Computed values

Crystal  Space group  Functional  Result
Pb6O(BO3)3F  Pbcm  r2SCAN  electron density of states mass 0.59 m_e; effective density of conduction states at 300 K 1.1e+19 per cm³; distance to the next conduction band 0.05 eV; hole mass 3.1 m_e; hole density of states mass 4.2 m_e; effective density of valence states at 300 K 2.2e+20 per cm³
CaCd3Cl8  R-3m  r2SCAN+rVV10  electron density of states mass 0.41 m_e; effective density of conduction states at 300 K 6.5e+18 per cm³; distance to the next conduction band 0.74 eV; hole mass 2.8 m_e; hole density of states mass 12 m_e; effective density of valence states at 300 K 1e+21 per cm³
Y4NiCr3O12  P-1  r2SCAN+U  electron density of states mass 4.0 m_e; effective density of conduction states at 300 K 2e+20 per cm³; distance to the next conduction band of its spin 2.56 eV; distance to the conduction bottom of the other spin 1.57 eV; hole mass 4.4 m_e; hole density of states mass 5.0 m_e
orthorhombic AgBi2InS5  Cmc2_1  r2SCAN  electron density of states mass 1.1 m_e; effective density of conduction states at 300 K 3.1e+19 per cm³; distance to the next conduction band 0.00 eV; hole mass 1.2 m_e; hole density of states mass 1.6 m_e; effective density of valence states at 300 K 5.1e+19 per cm³
tetragonal RbKPbBr4  I4mm  r2SCAN+rVV10  electron density of states mass 0.96 m_e; effective density of conduction states at 300 K 2.4e+19 per cm³; distance to the next conduction band 0.00 eV; hole mass 0.32 m_e; hole density of states mass 1.0 m_e; effective density of valence states at 300 K 2.5e+19 per cm³
orthorhombic CsMgRhF6  Imma  r2SCAN  electron density of states mass 5.7 m_e; effective density of conduction states at 300 K 3.4e+20 per cm³; distance to the next conduction band 0.89 eV; hole mass 6.0 m_e; hole density of states mass 8.9 m_e; effective density of valence states at 300 K 6.7e+20 per cm³
tetragonal Ba2SrFe2O6  I4/mmm  r2SCAN+U  electron density of states mass 1.3 m_e; effective density of conduction states at 300 K 3.8e+19 per cm³; distance to the next conduction band of its spin 0.29 eV; hole mass 1.3 m_e; hole density of states mass 6.2 m_e; effective density of valence states at 300 K 3.9e+20 per cm³
triclinic C11H15BF2  P-1  r2SCAN+rVV10  electron density of states mass 4.8 m_e; effective density of conduction states at 300 K 2.6e+20 per cm³; distance to the next conduction band 0.09 eV; hole mass 1.6 m_e; hole density of states mass 3.0 m_e; effective density of valence states at 300 K 1.3e+20 per cm³
C14H8Cl2CuO4  P21/c  r2SCAN+rVV10  electron density of states mass 13 m_e; effective density of conduction states at 300 K 1.1e+21 per cm³; distance to the next conduction band of its spin 0.46 eV; hole mass 6.6 m_e; hole density of states mass 4.3 m_e; effective density of valence states at 300 K 2.3e+20 per cm³
tetragonal NaAgF4  I4/mcm  r2SCAN  electron density of states mass 9.4 m_e; effective density of conduction states at 300 K 7.3e+20 per cm³; distance to the next conduction band 0.00 eV; hole mass 3.4 m_e; hole density of states mass 4.2 m_e; effective density of valence states at 300 K 2.1e+20 per cm³
monoclinic Cs2Sc2ZrSe6  C2/m  r2SCAN+rVV10  electron density of states mass 1.4 m_e; effective density of conduction states at 300 K 4.4e+19 per cm³; distance to the next conduction band 0.30 eV; hole mass 0.57 m_e; hole density of states mass 1.6 m_e; effective density of valence states at 300 K 5.1e+19 per cm³
monoclinic Ba9Ca3Mo4N16  P2_1  r2SCAN  electron density of states mass 1.1 m_e; effective density of conduction states at 300 K 2.9e+19 per cm³; distance to the next conduction band 0.16 eV; hole mass 9.7 m_e; hole density of states mass 7.0 m_e; effective density of valence states at 300 K 4.6e+20 per cm³
MgCdTe2  R3m  r2SCAN+rVV10  electron density of states mass 0.14 m_e; effective density of conduction states at 300 K 1.4e+18 per cm³; distance to the next conduction band 1.21 eV; hole mass 0.68 m_e; hole density of states mass 1.6 m_e; effective density of valence states at 300 K 5.1e+19 per cm³
trigonal K3MgV2F9  P-3m1  r2SCAN+U  electron density of states mass 0.53 m_e; effective density of conduction states at 300 K 9.8e+18 per cm³; distance to the next conduction band of its spin 1.00 eV; hole mass 38 m_e; distance to the next valence band of its spin 0.00 eV
monoclinic CaHfSi2O7  C2  r2SCAN  electron density of states mass 0.66 m_e; effective density of conduction states at 300 K 1.4e+19 per cm³; distance to the next conduction band 0.48 eV; hole mass 3.7 m_e; hole density of states mass 5.2 m_e; effective density of valence states at 300 K 3e+20 per cm³
C15H13MnN2O4  P-1  r2SCAN+rVV10  electron density of states mass 14 m_e; effective density of conduction states at 300 K 1.4e+21 per cm³; distance to the next conduction band 0.03 eV; hole mass 16 m_e; hole density of states mass 11 m_e; effective density of valence states at 300 K 8.6e+20 per cm³
Cs2OsO5  Fmm2  r2SCAN+rVV10  electron density of states mass 4.4 m_e; effective density of conduction states at 300 K 2.3e+20 per cm³; distance to the next conduction band 0.03 eV; hole mass 12 m_e; hole density of states mass 8.0 m_e; effective density of valence states at 300 K 5.7e+20 per cm³
orthorhombic RbGdHgS3  Cmcm  r2SCAN+rVV10  electron density of states mass 0.37 m_e; effective density of conduction states at 300 K 5.6e+18 per cm³; distance to the next conduction band of its spin 0.54 eV; hole mass 1.6 m_e; hole density of states mass 2.6 m_e; effective density of valence states at 300 K 1.1e+20 per cm³
CoGaCrO4  P4122  r2SCAN+U  electron density of states mass 2.5 m_e; effective density of conduction states at 300 K 9.8e+19 per cm³; distance to the next conduction band of its spin 0.00 eV; hole mass 6.6 m_e; hole density of states mass 9.3 m_e; effective density of valence states at 300 K 7.2e+20 per cm³
monoclinic C12H10N2NiO4  C2/c  r2SCAN+rVV10  electron density of states mass 2.0 m_e; effective density of conduction states at 300 K 6.8e+19 per cm³; distance to the next conduction band of its spin 0.05 eV; hole mass 13 m_e; hole density of states mass 7.2 m_e; effective density of valence states at 300 K 4.8e+20 per cm³
tetragonal LiPrTiO4  P4/nmm  r2SCAN  electron density of states mass 2.4 m_e; effective density of conduction states at 300 K 9.6e+19 per cm³; distance to the next conduction band 0.00 eV; hole mass 2.6 m_e; hole density of states mass 6.0 m_e; effective density of valence states at 300 K 3.7e+20 per cm³
Rb2Na2OsO6  C2/m  r2SCAN  electron density of states mass 2.1 m_e; effective density of conduction states at 300 K 7.8e+19 per cm³; distance to the next conduction band 0.30 eV; hole mass 16 m_e; hole density of states mass 13 m_e; effective density of valence states at 300 K 1.1e+21 per cm³
triclinic Li3ScTi2S6  P-1  r2SCAN  electron density of states mass 1.2 m_e; effective density of conduction states at 300 K 3.3e+19 per cm³; distance to the next conduction band of its spin 0.13 eV; hole mass 3.6 m_e; hole density of states mass 7.3 m_e; effective density of valence states at 300 K 5e+20 per cm³
Fe17InO24  Imm2  r2SCAN+U  electron density of states mass 1.6 m_e; effective density of conduction states at 300 K 4.9e+19 per cm³; distance to the next conduction band of its spin 0.15 eV; distance to the conduction bottom of the other spin 0.71 eV; hole mass 7.0 m_e; hole density of states mass 5.6 m_e
monoclinic Ca4CmO(BO3)3  Cm  r2SCAN  electron density of states mass 1.7 m_e; effective density of conduction states at 300 K 5.7e+19 per cm³; distance to the next conduction band of its spin 0.05 eV; hole mass 25 m_e; hole density of states mass 15 m_e; effective density of valence states at 300 K 1.4e+21 per cm³
monoclinic C10H10CoN12O2  P2_1/c  r2SCAN+rVV10  electron density of states mass 20 m_e; effective density of conduction states at 300 K 2.2e+21 per cm³; distance to the next conduction band of its spin 0.00 eV; distance to the conduction bottom of the other spin 0.18 eV; hole density of states mass 18 m_e; effective density of valence states at 300 K 1.9e+21 per cm³
monoclinic Rb3Nd2YO6  C2/m  r2SCAN  electron density of states mass 1.3 m_e; effective density of conduction states at 300 K 3.6e+19 per cm³; distance to the next conduction band 0.75 eV; hole mass 3.7 m_e; hole density of states mass 14 m_e; effective density of valence states at 300 K 1.3e+21 per cm³
monoclinic La5V2O12  C2  r2SCAN+U  electron density of states mass 8.1 m_e; effective density of conduction states at 300 K 5.8e+20 per cm³; distance to the next conduction band of its spin 0.01 eV; distance to the conduction bottom of the other spin 0.07 eV; hole mass 5.9 m_e; hole density of states mass 5.0 m_e
K2ZnSiO4  Pca21  r2SCAN  electron density of states mass 0.45 m_e; effective density of conduction states at 300 K 7.5e+18 per cm³; distance to the next conduction band 0.60 eV; hole mass 20 m_e; hole density of states mass 15 m_e; effective density of valence states at 300 K 1.4e+21 per cm³
triclinic RbAs2F7  P1  r2SCAN  electron density of states mass 6.4 m_e; effective density of conduction states at 300 K 4.1e+20 per cm³; distance to the next conduction band 0.10 eV; hole mass 12 m_e; hole density of states mass 9.4 m_e; effective density of valence states at 300 K 7.2e+20 per cm³
trigonal Na9O2Br3  P-3m1  r2SCAN  electron density of states mass 0.41 m_e; effective density of conduction states at 300 K 6.6e+18 per cm³; distance to the next conduction band 1.48 eV; hole mass 1.3 m_e; hole density of states mass 2.5 m_e; effective density of valence states at 300 K 9.8e+19 per cm³
orthorhombic C9H12N4S2  Fdd2  r2SCAN+rVV10  electron density of states mass 4.2 m_e; effective density of conduction states at 300 K 2.2e+20 per cm³; distance to the next conduction band 0.00 eV; hole mass 2.2 m_e; hole density of states mass 2.3 m_e; effective density of valence states at 300 K 8.9e+19 per cm³